DFT results

According to DFT-r2SCAN, Pt3Co (R-3m) has a maximum on-site magnetic moment of 2.22 μ_B, a spontaneous magnetization of 0.61 T, an absolute value of the spin polarization at EF of 32 % and an E(lowest non-FM order) − E(FM) of 7 meV per magnetic atom. Experimentally, Pt3Co (L1_2 ordered, Pm-3m) has an ordered moment of 1.64 μB (for Co, bulk, chemically ordered, polarized neutron scattering). Experimentally, Pt3Co (Pm-3m) has a saturation magnetisation of 0.377 T.
At the DFT-r2SCAN level, BiAl2Ti4 (P4/mmm) shows a maximum on-site magnetic moment of 1.00 μ_B, a spontaneous magnetization of 0.04 T and an absolute value of the spin polarization at EF of 4 %.
At the DFT-r2SCAN level, FeIr2 (Immm) shows a maximum on-site magnetic moment of 3.00 μ_B, a spontaneous magnetization of 0.74 T, an absolute value of the spin polarization at EF of 15 % and an E(lowest non-FM order) − E(FM) of 45 meV per magnetic atom.
At the r²SCAN+U level, V17SiO45 (Cm) (remark: the magnetic order is undecided) shows a maximum on-site magnetic moment of 0.67 μ_B, a spontaneous magnetization of 0.01 T and an E(lowest non-FM order) − E(FM) of 0.0 meV per magnetic atom.
According to DFT-HSE06, V5O6 (C2/c) has a maximum on-site magnetic moment of 2.08 μ_B, a spontaneous magnetization of 0.00 T and an E(lowest non-FM order) − E(FM) of -207 meV per magnetic atom.
According to r²SCAN+U, CrLiK2F6 (Fm-3m) (remark: the magnetic order is undecided) has a maximum on-site magnetic moment of 2.40 μ_B, a spontaneous magnetization of 0.00 T and an E(lowest non-FM order) − E(FM) of 0.0 meV per magnetic atom.
According to DFT-r2SCAN, Ti19S20 (Cm) (remark: the magnetic order is undecided) has a maximum on-site magnetic moment of 0.23 μ_B, a spontaneous magnetization of 0.00 T, an absolute value of the spin polarization at EF of 0.00 % and an E(lowest non-FM order) − E(FM) of -3 meV per magnetic atom.
At the r²SCAN+U level, inverse spinel Ga2NiO4 (Imma) shows a maximum on-site magnetic moment of 1.69 μ_B, a spontaneous magnetization of 0.00 T and an E(lowest non-FM order) − E(FM) of -6 meV per magnetic atom.
According to DFT-r2SCAN, PrUP2 (P4/mmm) (remark: 4f moments left out) has a maximum on-site magnetic moment of 2.35 μ_B, a spontaneous magnetization of 0.31 T, an absolute value of the spin polarization at EF of 55 % and an E(lowest non-FM order) − E(FM) of 44 meV per magnetic atom.
According to DFT-r2SCAN, Pb2Ti6O (P-3m1) (remark: the magnetic order is undecided) has a maximum on-site magnetic moment of 0.38 μ_B, a spontaneous magnetization of 0.00 T, an absolute value of the spin polarization at EF of 0.00 % and an E(lowest non-FM order) − E(FM) of -3 meV per magnetic atom.
According to DFT-r2SCAN, Co3FeTi2Si2 (Pn-3m) has a maximum on-site magnetic moment of 1.04 μ_B, a spontaneous magnetization of 0.38 T, an absolute value of the spin polarization at EF of 100 % and an E(lowest non-FM order) − E(FM) of 49 meV per magnetic atom.
At the r²SCAN+rVV10 level, Al2Ti12Cs3Sb6 (C2/m) shows a maximum on-site magnetic moment of 0.63 μ_B, a spontaneous magnetization of 0.00 T, an absolute value of the spin polarization at EF of 0.00 % and an E(lowest non-FM order) − E(FM) of -5 meV per magnetic atom.
At the DFT-r2SCAN level, V3CaO6 (P42/nmc) shows a maximum on-site magnetic moment of 1.63 μ_B, a spontaneous magnetization of 0.57 T, an absolute value of the spin polarization at EF of 100 % and an E(lowest non-FM order) − E(FM) of 13 meV per magnetic atom.
At the r²SCAN+U level, Mn3CdSi2O8 (Pmn21) shows a maximum on-site magnetic moment of 4.25 μ_B, a spontaneous magnetization of 0.00 T and an E(lowest non-FM order) − E(FM) of -15 meV per magnetic atom.
At the DFT-HSE06 level, CuIn8Ga7Al16O48 (P2) (remark: the magnetic order is undecided) shows a maximum on-site magnetic moment of 0.98 μ_B and a spontaneous magnetization of 0.03 T.
At the DFT-r2SCAN level, W2Zr5Sc4C8 (C2/m) (remark: the magnetic order is undecided) shows a maximum on-site magnetic moment of 0.04 μ_B, a spontaneous magnetization of 0.03 T and an absolute value of the spin polarization at EF of 3 %.
According to DFT-r2SCAN, CuLaO3 (Im-3) has a maximum on-site magnetic moment of 0.69 μ_B, a spontaneous magnetization of 0.00 T and an E(lowest non-FM order) − E(FM) of -62 meV per magnetic atom.
According to r²SCAN+U, Ca3V5O12 (R-3c) has a maximum on-site magnetic moment of 1.55 μ_B, a spontaneous magnetization of 0.34 T and an E(lowest non-FM order) − E(FM) of 10 meV per magnetic atom.
At the DFT-r2SCAN level, UNi5 (F-43m) shows a maximum on-site magnetic moment of 0.81 μ_B, a spontaneous magnetization of 0.02 T, an absolute value of the spin polarization at EF of 68 % and an E(lowest non-FM order) − E(FM) of 11 meV per magnetic atom.
According to DFT-r2SCAN, Co4Ge3As (Pm) has a maximum on-site magnetic moment of 0.90 μ_B, a spontaneous magnetization of 0.00 T and an absolute value of the spin polarization at EF of 0.00 %.
According to DFT-r2SCAN, Fe3VB4 (P21/m) (remark: the magnetic order is undecided) has a maximum on-site magnetic moment of 2.27 μ_B, a spontaneous magnetization of 1.13 T, an absolute value of the spin polarization at EF of 33 % and an E(lowest non-FM order) − E(FM) of 1 meV per magnetic atom.
At the DFT-HSE06 level, VAlO3 (R3c) shows a maximum on-site magnetic moment of 1.55 μ_B, a spontaneous magnetization of 0.50 T and an E(lowest non-FM order) − E(FM) of 5 meV per magnetic atom.
According to DFT-r2SCAN, Ba8Sr8Ca7GdMo8O47N (P1) (remark: the magnetic order is undecided) has a maximum on-site magnetic moment of 6.82 μ_B.
At the r²SCAN+rVV10 level, MoTl7P8O16F16 (C2/m) shows a maximum on-site magnetic moment of 2.22 μ_B, a spontaneous magnetization of 0.00 T and an E(lowest non-FM order) − E(FM) of -25 meV per magnetic atom.